Computed values

1. bare Rh(111), surface Rh atom (bonded to 9 Rh, and to S of the adsorbate; 0.1 Å above the adsorbate-free surface's top heavy atom; one of 2 alike) beside intact adsorbed BuSH, coverage 1.01 per nm²: r2SCAN on r2SCAN+rVV10 geometries (remark: at best metastable, as a reacted form is lower) atoms-in-molecules (AIM) charge on Rh in the ground state -0.01 e, Bader charge on Rh in the core-hole state, including the charge of the hole -0.11 e
2. added Rh atom in a-Al₂O₃, in the -1 charge state, mean over the most stable site of each cell: r2SCAN meta-GGA (remark: a learned potential made the glass) q_Bader(Rh) -0.84 e, N↑ − N↓ 0 μB
3. added Rh atom in a-HfO₂, in the +1 charge state, mean over the most stable site of each cell: r2SCAN meta-GGA (remark: a learned potential made the glass) q_Bader(Rh) 0.53 e, N↑ − N↓ 0 μB
4. an extra Rh atom in amorphous W64B20N16, relaxed from the largest voids, mean over sites: r2SCAN meta-GGA (remark: a learned potential made the glass) net Bader charge on Rh in the relaxed resting position -0.57 e, atoms-in-molecules (AIM) volume of Rh at its stable site 15.3 Å³, local moment on the Rh atom at its resting site 0.0 μB, nearest-neighbour distance from Rh at its equilibrium position 2.08 Å